{"compound": "TaMn3Ni12", "space_group": "P4/mmm", "method": "optB88-vdW", "electronic density of states near the Fermi level (within about 0.4 eV) [states/eV per atom]": 0.897, "electron spin polarization in an energy window around EF [%]": 20.48, "highest spin moment of any atom [μ_B]": 3.253}
{"compound": "CuSc6Te2", "space_group": "P-62m", "method": "DFT-r2SCAN", "electronic density of states near the Fermi level (within about 0.4 eV) [states/eV per atom]": 1.010}
{"compound": "Fe2SiTi", "space_group": "Fm-3m", "method": "PET-OMat-S (machine-learned potential)", "V/N [A^3/atom]": 11.5}
{"compound": "(001) FeNiPt surface", "space_group": "C2", "system": "10.6 Å thick", "method": "DFT-r2SCAN", "mean NN distance [Å]": 2.529, "slab thickness d between the centres of the outermost atoms [Å]": 8.653, "closest atom–atom distance [Å]": 2.436}
{"compound": "AgCuZn2", "space_group": "R-3m", "method": "MACE-MPA-0 (machine-learned potential)", "min. optical phonon freq. at Γ (imag. as negative) [cm^-1]": 56.56}
{"compound": "Mo4N5W", "space_group": "P-6m2", "system": "neutral N monovacancy (site 2 of 3), 40 atoms/cell", "method": "HSEsol", "electronic density of states near the Fermi level (within about 0.4 eV) [states/eV per atom]": 0.409}
{"compound": "NiPtScSn", "space_group": "F-43m", "method": "r2SCAN+rVV10", "V/N [A^3/atom]": 16.3}
{"compound": "Al3Cu8Ni", "space_group": "C2", "method": "DFT-r2SCAN", "electronic density of states near the Fermi level (within about 0.4 eV) [states/eV per atom]": 0.339}
{"compound": "Ba2Mg6Sn3", "space_group": "P-62m", "method": "SevenNet-l3i5 (machine-learned potential)", "min. optical phonon freq. at Γ (imag. as negative) [cm^-1]": 50.83}
{"compound": "Al3IrRh2", "space_group": "P4/mmm", "method": "LAK", "electronic density of states near the Fermi level (within about 0.4 eV) [states/eV per atom]": 0.274}
{"compound": "Pb2Si", "space_group": "Fm-3m", "method": "TM", "remark": "doubtful", "electronic density of states near the Fermi level (within about 0.4 eV) [states/eV per atom]": 0.467}
{"compound": "(101) Fe4Ni4Pt5 surface", "space_group": "I4/m", "system": "3.4 Å thick", "method": "DFT-r2SCAN", "vacuum work function [eV]": 4.62}
{"compound": "Mg2Ti3AlS8", "space_group": "R-3m", "method": "PBEsol+DMFT", "largest paramagnetic-state d-shell local moment at long times [μ_B]": 0.644, "maximum instantaneous local moment of a d shell [μ_B]": 1.534}
{"compound": "Hf4RhAu", "space_group": "P4/mmm", "system": "neutral Hf-on-Rh antisite, 24-atom cell, from the pure elements", "method": "DFT-HSE06", "remark": "doubtful: it includes the strain energy of another functional's geometry", "E_form [eV]": 4.57}
{"compound": "AgAlCo6Cu6", "space_group": "Pm", "method": "EAM (force field)", "B0 [GPa]": 123}
{"compound": "AgAu2Pd5", "space_group": "Pbam", "system": "neutral Pd monovacancy (site 2 of 3), 32 atoms/cell", "method": "r2SCAN+SOC", "electronic density of states near the Fermi level (within about 0.4 eV) [states/eV per atom]": 1.008}
{"compound": "cation-ordered rock salt Li3NbO4", "system": "Ni incorporated on the Li sublattice, substituted fraction x = 1/12", "method": "DD-r2SCANH", "remark": "doubtful", "calculated largest energy gap near the Fermi level [eV]": 2.534}
{"compound": "(010) Bi3InTe6 surface", "space_group": "Cmc21", "system": "7.6 Å thick", "method": "revTPSS", "ionization energy [eV]": 5.14}
{"compound": "(11-20) BiKTe2 surface", "space_group": "R-3m", "system": "9.0 Å thick", "method": "DFT-HSE06", "calculated energy band gap [eV]": 2.03}
{"compound": "Al3AuY3Zn2", "space_group": "P-62m", "method": "DFT-r2SCAN", "V/N [A^3/atom]": 20.3}
{"compound": "C5Si4Ti", "space_group": "Imm2", "system": "B incorporated on the C sublattice (next to 4 Si), substituted fraction x = 1/25", "method": "PET-MAD-S 1.6+D3(BJ) (machine-learned potential)", "energy of substitution [eV]": 1.85}
{"compound": "(110) CuIn4Pd5 surface", "space_group": "P4/mmm", "system": "4.5 Å thick", "method": "DFT-PBEsol", "electronic density of states near the Fermi level (within about 0.2 eV) [states/eV per atom]": 0.522}
{"compound": "(11-20) MgS2Sc surface", "space_group": "R-3m", "system": "5.4 Å thick", "method": "WC", "remark": "doubtful: it includes the strain energy of another functional's geometry", "E_surf [J/m²]": 1.18}
{"compound": "HfS4Se4Sn3", "space_group": "P3m1", "system": "neutral Se monovacancy (site 1 of 4), 36-atom host supercell, chemical potentials taken from the elemental phases", "method": "rev-vdW-DF2", "E_form [eV]": 1.13}
{"compound": "Ir2PdY3", "space_group": "C2/m", "system": "Cd incorporated on the Pd sublattice, substituted fraction x = 1/4", "method": "TM", "remark": "doubtful: it includes the strain energy of another functional's geometry", "energy of substitution [eV]": 1.17}
{"compound": "TaRh3", "space_group": "R-3m", "system": "(0001) surface, 17.7 Å film", "method": "r2SCAN+SOC", "E_surf [J/m²]": 2.51}
{"compound": "wolframite NiO4W", "system": "Ru incorporated on the Ni sublattice, substituted fraction x = 1/4", "method": "DFT-r2SCAN", "remark": "not the ground state", "energy of substitution [eV]": 1.76}
{"compound": "(001) GeSc surface", "space_group": "Pnma", "system": "5.4 Å thick", "method": "DFT-r2SCAN", "mean NN distance [Å]": 2.647, "slab thickness d between the centres of the outermost atoms [Å]": 4.262, "closest atom–atom distance [Å]": 2.603}
{"compound": "InS4Sc2", "space_group": "I41/amd", "system": "O incorporated on the S sublattice, substituted fraction x = 1/16", "method": "DFT-PBEsol", "energy of substitution [eV]": -2.35}
{"compound": "Bi4Pd4SeTe3", "space_group": "R3", "method": "SCAN", "electronic density of states near the Fermi level (within about 0.4 eV) [states/eV per atom]": 0.417}
{"compound": "AuPd3Sb8", "space_group": "R-3", "system": "Bi incorporated on the Sb sublattice (next to 1 Au, 2 Pd and 1 Sb), substituted fraction x = 1/16", "method": "DFT (LDA)", "remark": "doubtful: it includes the strain energy of another functional's geometry", "energy of substitution [eV]": 0.29}
{"compound": "(100) CoLaSr surface", "space_group": "Cmcm", "system": "3.9 Å thick", "method": "DFT-HSE06", "remark": "doubtful: it includes the strain energy of another functional's geometry", "E_surf [J/m²]": 0.57}